[r²SCAN+SOC] Sr2AuZn4Al3 (space group P-4m2), neutral Sr vacancy, 40-atom cell: density of states within about 0.4 eV of the Fermi energy = 0.388 states/eV per atom
[DFT-PBEsol] Mo3ZrHf2N6 (space group P-62m): density of states within about 0.4 eV of the Fermi energy = 0.299 states/eV per atom
[r²SCAN+rVV10] CrB-type niobium monoboride, B-site Cl (ClB), 1 in 14: density of states within about 0.4 eV of the Fermi energy = 0.341 states/eV per atom
[r²SCAN+rVV10] NiPt3Ca2Ge4 (space group P-4m2), neutral Pt vacancy (VPt) (4-fold site), 30-atom cell: density of states within about 0.4 eV of the Fermi energy = 0.460 states/eV per atom
[WC] Rh7Pt (space group Fm-3m): density of states within about 0.4 eV of the Fermi energy = 1.422 states/eV per atom
[DFT (LDA)] PtCaGe (space group P213): density of states within about 0.4 eV of the Fermi energy = 0.308 states/eV per atom
[DFT-r2SCAN] Cd2Sc2Al3Mg (space group Immm): density of states within about 0.4 eV of the Fermi energy = 0.446 states/eV per atom
[HLE17] BiSmO2Br2 (space group P4mm): density of states within about 0.4 eV of the Fermi energy = 0.895 states/eV per atom, spin polarization near the Fermi level = 73.94 %, maximum site-projected spin moment = 5.205 Bohr magnetons
[DFT-r2SCAN] Al5Ti2 (space group I4/mmm): density of states within about 0.4 eV of the Fermi energy = 0.654 states/eV per atom
[DFT-PBEsol] Ga6ScLa (space group P4/mmm): density of states within about 0.4 eV of the Fermi energy = 0.442 states/eV per atom
[DFT-PBEsol] Sn4Cu3Ag9 (space group Pm), Sn-site Pb (PbSn) (site 4 of 4), 1 in 8 (remark: doubtful): density of states within about 0.4 eV of the Fermi energy = 0.288 states/eV per atom
[DFT-HSE06] Hf5Ga2Sb (space group Fmmm): density of states within about 0.4 eV of the Fermi energy = 0.753 states/eV per atom
[optB88-vdW] La4Ni3Sb8 (space group Fmm2), Pb substituting for Sb (site 3 of 3), 1 in 16: density of states within about 0.4 eV of the Fermi energy = 0.556 states/eV per atom
[DFT-PBEsol] Al4CuNi2Co (space group P4mm), neutral Co antisite on the Ni site (CoNi) (site 1 of 2), 32-atom cell: density of states within about 0.4 eV of the Fermi energy = 0.397 states/eV per atom, spin polarization near the Fermi level = 4.88 %, total magnetic moment per cell = 1.637 Bohr magnetons, maximum site-projected spin moment = 0.430 Bohr magnetons
[HISS] TiNb3C2N2 (space group I4/mmm): density of states within about 0.4 eV of the Fermi energy = 0.312 states/eV per atom
[DFT-HSE06] Tl3Lu5 (space group P63/mcm), neutral Lu vacancy (VLu) (8-fold site), 32-atom cell: density of states within about 0.4 eV of the Fermi energy = 0.753 states/eV per atom